Within PBEsol, K$_{2}$Zn$_{6}$O$_{7}$ (100) (space group P4$_{2}$/mnm, No. 136) (film 10.8 angstroms in thickness) is found to have a surface energy σ of 0.67 J m⁻².
NaGeN (11-20) (space group P6$_{3}$mc, No. 186) (film 9.3 angstroms in thickness) was studied in PBE+D3, where its electron affinity χ equals 1.89 eV.
Within PBE+D3(BJ), Ca$_{8}$SCl$_{15}$ (space group Cm, No. 8) (dopants on nearby sites) is found to have a closest separation of the S atom pair of 2.120 Å.
Within r2SCAN, V$_{2}$TaNbO$_{8}$ (space group C222, No. 21) is found to have a mass density of 5.724 g/cm³, an average nearest-neighbor distance of 1.980 Å, a unit cell dimension a of 5.499 Å, a unit cell dimension b of 9.668 Å, a c of 5.497 Å and a mean interatomic distance between niobium and its 6 nearest neighbouring atoms of 1.982 Å.